Simulation summary

* Li2Ba2ZrSeS4 (space group C2/m, #12): PBEsol ΔH_f -1.77 eV atom⁻¹
* ScTiFe4 (space group F-43m, #216): PBEsol (remark: doubtful) ΔH_f -0.31 eV atom⁻¹
* BaPdIn (space group P-6m2, #187): r2SCAN+rVV10 ΔH_f -0.60 eV atom⁻¹
* Ti3NiRh2 (space group P4/mmm, #123): RPA@r2SCAN ΔH_f -0.61 eV atom⁻¹
* CsAg2F3 (space group Immm, #71): WC ΔH_f -1.61 eV atom⁻¹
* Ti3Pd (space group Pm-3n, #223): WC ΔH_f -0.38 eV atom⁻¹
* V5Ga (space group Cmmm, #65): r2SCAN ΔH_f -0.15 eV atom⁻¹
* Te4Sb3AsSe2 (space group Cm, #8): optPBE-vdW ΔH_f -0.15 eV atom⁻¹
* MoRuSi (space group I4mm): HSE06 (remark: doubtful: it includes the strain energy of another functional's geometry) ΔH_f -0.46 eV atom⁻¹
* BaThF6 (space group Fm-3m, #225): optB86b-vdW (remark: doubtful: it includes the strain energy of another functional's geometry) ΔH_f -4.07 eV atom⁻¹
* MoSSe (space group Pnma, #62): HSE06 ΔH_f -0.39 eV atom⁻¹
* Cd5ZnTe2S2Se2 (space group Cm, #8): r2SCAN ΔH_f -0.69 eV atom⁻¹
* Hf3Ru6InGa2 (space group Immm, #71): r2SCAN+SOC ΔH_f -0.59 eV atom⁻¹
* Rb3WS4 (space group I-43m): PBEsol ΔH_f -0.95 eV atom⁻¹
* LuTa2Ge2 (space group I4/mmm, #139): LDA ΔH_f -0.50 eV atom⁻¹
* MgTiTeO6 (space group P312, #149): HSE06 ΔH_f -2.11 eV atom⁻¹
* NbWRu6Si4 (space group I4/mmm): MS0 ΔH_f -0.48 eV atom⁻¹
* LaYPd2Ga2 (space group P-3m1): HSE06 (remark: doubtful: it includes the strain energy of another functional's geometry) ΔH_f -0.97 eV atom⁻¹
* AlCoB (space group P4/nmm, #129): SCAN (remark: doubtful: it includes the strain energy of another functional's geometry) ΔH_f -0.25 eV atom⁻¹
* CdGa4As4Te (space group R3m, #160): PBEsol ΔH_f -0.27 eV atom⁻¹
* Nb2ZrTiN4 (space group P3m1, #156): SCAN (remark: doubtful: it includes the strain energy of another functional's geometry) ΔH_f -1.60 eV atom⁻¹
* α-Ga2O3 (space group R-3c, #167): r2SCAN ΔH_f -2.07 eV atom⁻¹ [experiment: Ga2O3 (C2/m): formation enthalpy -1091 kJ/mol]
* Mg2HgSn (space group Fm-3m, #225): r2SCAN+D3(BJ) ΔH_f -0.17 eV atom⁻¹
* MgSO4 (space group Cmcm): r2SCAN+D4 (remark: doubtful: it includes the strain energy of another functional's geometry) ΔH_f -2.24 eV atom⁻¹ [experiment: formation enthalpy -1284.9 kJ/mol (298 K)]